| compound | symmetry | functional | result |
|---|---|---|---|
| Na2InGaTe4 | I-42m | GGA-PBEsol | elastic constant C44 -0.44 GPa |
| TiTaWAl | F-43m | GGA-PBEsol | energy of formation -0.2 eV per atom |